Calculated properties

Compound, Symmetry, Case, Theory, Result
beta-potassium tetrafluoroargentate(II), -, at a temperature of 300 K, r²SCAN, third-order anharmonic force in classically sampled thermal configurations as a percent of the harmonic force 29; four-phonon percentage of the total scattering rate of heat-carrying phonons 14; percentage contribution of tunneling to thermal conductivity 22
MgPd2, Pnma, -, r²SCAN, ρ(300 K) 4.9 micro-ohm cm